CdMg₂S₄Zn [P-4m2, No. 115]
functional: MACE-MPA-0 (machine-learned potential)
mean atomic volume: 23.1 Å3/atom

Cd4S3Se [I4/mmm], +1% uniaxial strain along [100]
functional: GGA-PBEsol
mean atomic volume: 20.4 Å3/atom